Calculated properties

cristobalite-like germanium diselenide [I-42d, no. 122], S-on-Se substitution
functional: DD-RSH-CAM
remark: this charge state isn't settled
dNN(S–Ge) at q = 0: 2.23 Å
S off-site displacement, q = 0: 0.14 Å
dNN(S–Ge) at q = -2: 2.23 Å
S off-site displacement, q = -2: 0.20 Å